Calculations on Na1 O3 Ru1 [P2$_1$/m, no. 11] with MACE-MPA-0 (machine-learned potential) yield a Hill-averaged shear modulus G$_H$ of 21.55 GPa, a VRH Young's modulus of 58.05 GPa, an isotropic Poisson ratio (VRH) of 0.347, a longitudinal sound velocity v$_l$ (polycrystalline) of 4.509 km s⁻¹, a polycrystalline shear wave velocity of 2.182 km s⁻¹ and an elastic Debye temperature θ$_D$ of 313.5 K.